Simulation summary

## CaFeIrGe2 (calcium iron iridium germanide) (space group I-4m2)
r²SCAN results
elastic constant C11: 177 GPa
elastic constant C12: 63.1 GPa
elastic constant C13: 80.4 GPa
elastic constant C33: 171 GPa
elastic constant C44: 59.0 GPa
elastic constant C66: 53.6 GPa

## Cu2Au5In (space group I4/mmm)
r²SCAN results
elastic constant C11: 179 GPa
elastic constant C12: 115 GPa
elastic constant C13: 131 GPa
elastic constant C33: 167 GPa
elastic constant C44: 38.6 GPa
elastic constant C66: 19.5 GPa

## C14H15BrO (space group P2_1)
r2SCAN+rVV10 results
elastic constant C44: 4.1 GPa
elastic constant C55: 2.1 GPa
elastic constant C66: 3.8 GPa
elastic constant C15: 0.2 GPa
elastic constant C25: 0.4 GPa
elastic constant C35: -0.6 GPa

## CaCr2S4 (calcium chromium sulfide) (space group Imma)
r²SCAN results
elastic constant C44: 36.6 GPa
elastic constant C55: 37.8 GPa
elastic constant C66: 62.0 GPa